formula	space group	system	functional	remark	magnetization M [μ_B/atom]
tetragonal Ga3Co4Ta	I4/mmm	-	r2SCAN+rVV10	-	0.3
tetragonal NiPdPtCo	I-4m2	-	BLYP	-	0.8
monoclinic wolframite-type CuWO4	P2/c	-	HSEsol	not the ground state	0.2
rhombohedral CrSrF6(11-20) slab	R-3m	slab thickness = 10.7 Å	vdW-DF2	-	0.2